Pb4Sn3Se7 (C2/m), substitutional In impurity at the Pb site (In_{Pb}) (site 2 of 2), 1 in every 12 substituted by r²SCAN (remark: doubtful: the k-mesh, or the interpolation on it, may be too coarse) → avg. dopant–NN distance (6 neighbors) 2.956 angstrom
Pb3Sn2S3Se2 (Cm), substitutional Sb impurity at the Se site (Sb_{Se}) (next to 6 Pb), 1 in every 6 substituted by r²SCAN → avg. dopant–NN distance (6 neighbors) 3.095 angstrom
TaSe2 (P-6m2), Pt substituting for Ta (site 1 of 3), 1 in 16 by r²SCAN+D3(BJ) → avg. dopant–NN distance (6 neighbors) 2.621 angstrom
AgSbTe2 (I4_1/amd), substitutional Ge impurity at the Sb site (Ge_{Sb}), 1 in every 8 substituted by r²SCAN → avg. dopant–NN distance (6 neighbors) 3.026 angstrom, volumetric strain based on volume per atom -1.474 %
Ca6TaO8 (Fm-3m), Sb substituting for Ca, 8.33% Sb by r²SCAN (remark: doubtful: a label or description may not fit the structure that was computed) → avg. dopant–NN distance (6 neighbors) 2.757 angstrom
Pb3SnSSe3 (Pmm2), substitutional P impurity at the Se site (P_{Se}) (site 2 of 3), 1 in every 12 substituted by r²SCAN → avg. dopant–NN distance (6 neighbors) 2.915 angstrom
BaTiO3 (Amm2), Zr substituting for Ti, 25% Zr by HSE06 → avg. dopant–NN distance (6 neighbors) 2.097 angstrom
FrMnF3 (Pm-3m), Cr substituting for Mn, 1 in 6 by HSE06 → avg. dopant–NN distance (6 neighbors) 2.294 angstrom, volumetric strain based on volume per atom 5.283 %
1T-NbTe2 (P-3m1), Bi substituting for Nb, 11.1% Bi by r²SCAN+D3(BJ) → avg. dopant–NN distance (6 neighbors) 2.967 angstrom
NiS6F2 (C2/m), substitutional Pd impurity at the Ni site (Pd_{Ni}), 1 in every 4 substituted by rVV10 (remark: not the ground state) → avg. dopant–NN distance (6 neighbors) 2.805 angstrom, volumetric strain based on volume per atom 4.490 %
Ag3PSe4 (Pmn2_1), substitutional Te impurity at the Ag site (Te_{Ag}) (site 1 of 2), 1 in every 12 substituted by r²SCAN → avg. dopant–NN distance (6 neighbors) 3.064 angstrom, volumetric strain based on volume per atom 2.069 %
Sc3GeS2 (P-3m1), Ta substituting for Sc (next to 6 S), 8.33% Ta by r²SCAN (remark: doubtful: the cells may differ in a second way, such as a distortion that only some of them made, so their differences needn't come from the stated change) → avg. dopant–NN distance (6 neighbors) 2.605 angstrom
HfZrNb2N4 (P-1), substitutional S impurity at the N site (S_{N}) (next to 1 Hf, 3 Nb and 2 Zr), 1 in every 16 substituted by r²SCAN (remark: doubtful: the cells may differ in a second way, such as a distortion that only some of them made, so their differences needn't come from the stated change) → avg. dopant–NN distance (6 neighbors) 2.493 angstrom
CrZrTaC3 (Imm2), substitutional Si impurity at the C site (Si_{C}) (site 3 of 3), 1 in every 15 substituted by GGA-PBEsol (remark: doubtful: the result may have an error that comes from the set-up or the analysis) → avg. dopant–NN distance (6 neighbors) 2.412 angstrom
InNbO4 (P2/c), substitutional Ag impurity at the In site (Ag_{In}), 12.5% Ag doping by HSE06 (remark: doubtful: the cells may differ in a second way, such as a distortion that only some of them made, so their differences needn't come from the stated change) → avg. dopant–NN distance (6 neighbors) 2.182 angstrom
Rh2O3(II)-type Fe2O3, substitutional Sn impurity at the Fe site (Sn_{Fe}), 1 in every 16 substituted by r²SCAN (remark: doubtful: the result may have an error that comes from the set-up or the analysis) → avg. dopant–NN distance (6 neighbors) 2.087 angstrom
TiGeO4 (I4_1md), substitutional B impurity at the Ge site (B_{Ge}), 1 in every 8 substituted by r²SCAN (remark: doubtful: a label or description may not fit the structure that was computed) → avg. dopant–NN distance (6 neighbors) 1.963 angstrom
NaIn2GaF6 (Fm-3m), substitutional Pb impurity at the Ga site (Pb_{Ga}), 1 in every 4 substituted by r²SCAN → avg. dopant–NN distance (6 neighbors) 2.435 angstrom, volumetric strain based on volume per atom 6.586 %
CuTa2O6 (P-1), substitutional Ti impurity at the Ta site (Ti_{Ta}), 1 in every 8 substituted by r²SCAN (remark: not the ground state; doubtful: the cell may not be fully relaxed) → avg. dopant–NN distance (6 neighbors) 2.010 angstrom
MgY2O4 (Imma), substitutional Hf impurity at the Y site (Hf_{Y}) (6-fold site), 1 in every 8 substituted by GGA-PBEsol → avg. dopant–NN distance (6 neighbors) 2.099 angstrom
Ta2WMo5N8 (P3m1), Bi substituting for Mo (site 2 of 5), 20% Bi by r²SCAN (remark: doubtful: a label or description may not fit the structure that was computed) → avg. dopant–NN distance (6 neighbors) 2.777 angstrom
rhombohedral As2Te3, substitutional Ca impurity at the Te site (Ca_{Te}) (6-fold site), 1 in every 21 substituted by r²SCAN+D3(BJ) → avg. dopant–NN distance (6 neighbors) 3.132 angstrom, volumetric strain based on volume per atom 3.671 %
LiSnBr3 (R3c), substitutional Al impurity at the Sn site (Al_{Sn}), 1 in every 8 substituted by HSE06 (remark: doubtful: the result may have an error that comes from the set-up or the analysis) → avg. dopant–NN distance (6 neighbors) 2.983 angstrom
La3Pt9AlB2 (P-3m1), substitutional Lu impurity at the La site (Lu_{La}) (6-fold site), 1 in every 6 substituted by r²SCAN (remark: doubtful: the cell, or its vacuum, may be too small for this result) → avg. dopant–NN distance (6 neighbors) 2.986 angstrom
Bi2Sb2S3Se3, Si substituting for Sb (6-fold site) in a sheet, 1 in 12 by GGA-PBEsol (remark: doubtful: the result may have an error that comes from the set-up or the analysis) → avg. dopant–NN distance (6 neighbors) 2.640 angstrom
In2Bi2Se5 (P-3m1), Pb substituting for In, 1 in 14 by rVV10 (remark: doubtful: the cells may differ in a second way, such as a distortion that only some of them made, so their differences needn't come from the stated change) → avg. dopant–NN distance (6 neighbors) 3.117 angstrom
ZrSnSe4, substitutional Ga impurity at the Sn site (Ga_{Sn}) in a sheet, 25% Ga doping by r²SCAN (remark: doubtful: the result may have an error that comes from the set-up or the analysis) → avg. dopant–NN distance (6 neighbors) 2.711 angstrom
HfTi2VN4 (P4mm), substitutional Sn impurity at the Ti site (Sn_{Ti}) (site 1 of 2), 1 in every 8 substituted by r²SCAN → avg. dopant–NN distance (6 neighbors) 2.167 angstrom
cation-ordered rock-salt Li3NbO4, substitutional K impurity at the Li site (K_{Li}), 1 in every 12 substituted by HSE06 → avg. dopant–NN distance (6 neighbors) 2.521 angstrom, volumetric strain based on volume per atom 13.32 %
Sn2Ge2SeTe3 (Cm), substitutional Br impurity at the Te site (Br_{Te}) (site 3 of 3), 16.7% Br doping by r²SCAN → avg. dopant–NN distance (6 neighbors) 3.203 angstrom
LiWF6 (Fm-3m), Ca substituting for Li, 1 in 4 by r²SCAN → avg. dopant–NN distance (6 neighbors) 2.224 angstrom
BaNiO3 (P6_3mc), substitutional Be impurity at the Ni site (Be_{Ni}), 1 in every 6 substituted by GGA-PBEsol (remark: doubtful: a label or description may not fit the structure that was computed) → avg. dopant–NN distance (6 neighbors) 1.882 angstrom